* rupture of the Si–O bond of Si(NH2)2(OH)-OSiH3 (a model cluster for silicon oxynitride) by a water molecule with the aid of NH3 in aqueous solution, 3 additional explicit water molecules, 1 M etchant, associative mechanism, second alternative to the lowest pathway found: ωB97M-V/C-PCM//B3LYP-D4 (remark: this method missed its lab check) Gibbs free energy barrier at 25 °C (largest rise from the reactants or any preceding minimum) 81.4 kJ/mol
* 4H-SiC (P63mc), Nb on Si's site, 4H polytype, quasi-cubic (k) Si site, charge -1, 2 unpaired electrons, no free-carrier scattering, averaged over directions: PBEsol (partly with r2SCAN force constants) + T-matrix and Boltzmann transport (remark: the same calculation in r2SCAN missed its lab check on dopants that give free carriers; the defect's scattering is probably a little low; leaves out scattering by the defect's spin or reorientation; rough, as its electronic state depends on the k-points; sensitive to a small gap between the defect's levels) defect concentration at which κ_latt(300 K) is 10% below its defect-free value 1.2e+18 cm^-3, defect concentration at which κ_latt(300 K) is 50% below its defect-free value 3.6e+19 cm^-3
* GaAs, complex of substitutional Cu on the Ga site and a H interstitial, total spin moment of 1 μB in the 0 charge state and 0 μB in the -1 charge state: HISS (remark: from an extrapolated curve; such barriers missed their lab check, and real ones can be far lower) classical hole capture barrier at charge -1 from the configuration coordinate diagram 0.04 eV, Marcus hole-capture barrier, q = -1 0.03 eV
* nitrided SiO2/4H-SiC (polar faces), C atom (bonded to 4 Si at 1.86 to 1.92 Å; 2.4 Å from the defect's centre; 3.3 Å into the 4H-SiC from the interface at the C face (000-1) of 4H-SiC) at interstitial H (charge -1; 2.1 Å into the 4H-SiC from the interface at the C face (000-1) of 4H-SiC) in a stack: PBEsol ΔSCF on HSE06 geometries (remark: atoms' shifts narrowly missed their lab check; one small model of the interface) ΔE_B(C 1s) relative to the same atom in the defect-free system -0.65 eV, initial-state component of the C 1s CLS vs. the same atom in the defect-free cell -0.69 eV, ΔE_B^final(C 1s), screening term only, vs. the same atom without the defect 0.04 eV
* C (Fd-3m), substitutional Ti, total spin moment of 0 μB in the 0 charge state and 1 μB in the -1 charge state: DD-r2SCAN (remark: from an extrapolated curve; such barriers missed their lab check, and real ones can be far lower) classical electron capture barrier at charge 0 from the configuration coordinate diagram 0.66 eV
* interstitial H near the interface of pseudomorphic In0.5Ga0.5P on GaAs(001), 0.4 Å into the GaAs from interface 1, bonded to 1 P at charge +1, bonded to 1 Ga at charge -1: HISS (remark: one site in one model; a metastable level in HSE06; its depth differs with its charge; the same calculation in HSE06 missed its lab check) E(0/-1) − E_V, with E_V of GaAs 0.67 eV
* W substituting for one Al atom at a depth of 2.9 Å in Al-terminated NiAl(100): r2SCAN+rVV10 on rescaled rev-vdW-DF2 geometries (remark: the same calculation in rev-vdW-DF2 missed its lab check on pure metals; the clean slab may be magnetic) substitution energy E_sub (W on the Al site, elemental solid reference states) 2.55 eV
* TiSi (Pnma), randomly placed Ti atoms on Si sites, 6% Si-site defects, equivalent to 3.1 in every 100 lattice sites, spins initialized ferromagnetically, lattice vibrations neglected, direction-averaged: PBEsol + Kubo-Greenwood (remark: may be somewhat high, as the method gives the perfect crystal a resistivity too; the host has few or slow carriers, so it may be off severalfold; relaxed without spin) residual resistivity ρ_↑ of the spin channel parallel to the initial magnetic moments 310 μΩ cm, spin-resolved residual resistivity for spin opposite to the starting magnetization 320 μΩ cm
* amorphous Si2N2O surface with 1.7 NH2/nm², 3.4 OH/nm² and 3.4 NH/nm², etch step (*NH)(*O)Si(OH)2 + H2O(g) + H2O(g) → (*O)Si(OH)3 + *NH2 + H2O(g) (H2O breaking the Si-N back bond, with a second H2O as the proton's relay; once the site has reacted with 1 H2O), initial coordination shell of the reacting Si: 3 O at 1.62, 1.63 and 1.66 Å plus 1 N at 1.71 Å, scissile bond 1.71 Å, supercell area 1.18 nm²: transition-state theory on rev-vdW-DF2//r2SCAN+rVV10 (remark: r2SCAN+rVV10 missed its lab check on barriers; a higher saddle may lie on the way; its edge-sharing tetrahedra may be unusually reactive; one patch of a glass that a learned potential made; one site of one small amorphous model; the products lie above the transition state; the surface is metastable, as it has a lower form) log10 of the elementary-step rate constant in s⁻¹ from the adsorbed state at T = 25 °C -20.5, log10 of the elementary-step rate constant in s⁻¹ from the adsorbed state at T = 250 °C -6.6, log10 of the elementary-step rate constant in s⁻¹ from the adsorbed state at T = 600 °C 0.7
* amorphous In-Ga oxide (In:Ga = 1:5), Ga atom (bonded to 4 O at 1.83 to 1.85 Å), defect-free, quenched sample 6: r2SCAN with semicore states (remark: such values missed their lab check; a learned potential made the glass) ⁷¹Ga NMR quadrupolar coupling parameter C_Q 5.8 MHz
* gas-phase negative ion formation via e⁻ + Sn(GeH3)Cl3 → Sn(GeH3)Cl2⁻ + Cl: CCSD(T)//ωB97X-D3(BJ) (remark: not checked against measurements) reaction threshold energy from thermochemistry at 0 K 0.37 eV
* YAG (Y3Al5O12) (Ia-3d), As on O's site: hybrid DFT (HSE06) (remark: a charge may not be stable; an unsure finite-size correction; the carriers may be the host's own; the host's gap may be too narrow; not checked against measurements) E(7+/5+) - E_VBM 0.12 eV, E_CBM - E(7+/5+) 6.17 eV